DFT results

At the r2SCAN + SOC level, KHIBr (Pm) shows a valence spin splitting of 0.00 meV, a valence spin splitting coefficient α of 0.08 eV Å and a conduction spin splitting of 0.00 meV.
According to r2SCAN + SOC, Li₂AgBiCl₆ (R3) has a valence spin splitting of 13 meV, a valence spin splitting coefficient α of 0.11 eV Å and a conduction spin splitting of 120 meV.
At the r2SCAN + SOC level, C₁₄H₁₃BrN₂O₂S (P-1) shows a valence spin splitting of 0.00 meV, a valence spin splitting coefficient α of 0.00 eV Å, a conduction spin splitting of 0.00 meV and a conduction spin splitting coefficient α of 0.00 eV Å.
According to r2SCAN + SOC, CaMgF₄ (C2/c) has a valence spin splitting of 0.00 meV, a valence spin splitting coefficient α of 0.00 eV Å, a conduction spin splitting of 0.00 meV and a conduction spin splitting coefficient α of 0.00 eV Å.